First-principles data

- NiPt$_5$ in Cmmm, no. 65: r2SCAN heat of formation -0.07 eV/atom
- LaY2N3 in P4/nmm: r2SCAN heat of formation -1.77 eV/atom
- La$_3$SiBr$_2$ in I4/mmm, no. 139: r2SCAN+rVV10 heat of formation -1.36 eV/atom
- chalcopyrite copper gallium diselenide: r2SCAN+rVV10 heat of formation -0.56 eV/atom [experiment: formation enthalpy -316.6 kJ/mol]
- Zr$_4$Si$_5$Se$_3$ in P4mm, no. 99: r2SCAN heat of formation -0.96 eV/atom
- Bi2In2Se5 in P-3m1: r2SCAN+rVV10 heat of formation -0.48 eV/atom
- Li$_6$Zn$_2$P in P$\bar{3}$m1, no. 164: r2SCAN heat of formation -0.42 eV/atom
- La$_3$YSi$_4$O$_{13}$ in P$\bar{1}$, no. 2: r2SCAN heat of formation -3.40 eV/atom
- YTh$_2$GeSi$_4$ in Cmcm, no. 63: HSE06 heat of formation -0.73 eV/atom
- CrTi$_3$O$_8$ in Pmmm, no. 47: r2SCAN heat of formation -3.02 eV/atom
- LiSr$_2$SiCl in P6$_3$/mmc, no. 194: r2SCAN+rVV10 heat of formation -1.18 eV/atom
- Co3IrGe3Sb6Se3 in R-3: r2SCAN+rVV10 heat of formation -0.25 eV/atom
- ZrIrBe in P$\bar{6}$2m, no. 189: r2SCAN heat of formation -0.84 eV/atom
- Cu$_2$Al$_2$Si$_3$P$_4$Se$_4$ in P$\bar{4}$, no. 81: HSEsol heat of formation -0.52 eV/atom
- SnGe$_9$ in P2$_1$, no. 4: r2SCAN+rVV10 heat of formation 0.03 eV/atom
- monoclinic MgFeSi₂N₄ in Pc, #7: r2SCAN heat of formation -1.03 eV/atom